We ran r2SCAN on Co4Al3 in I4/mmm, No. 139 and found that its DOS near EF (about ±0.2 eV) is 0.553 states/eV per atom, its near-EF spin polarization is -47.48 % and its maximum site-projected spin moment is 1.585 Bohr magnetons. We ran HSE12s on SrMgAg2Au3 in C2, No. 5 (cell parameters taken from CaMgAg2Au3) and found that its DOS near EF (about ±0.2 eV) is 0.323 states/eV per atom.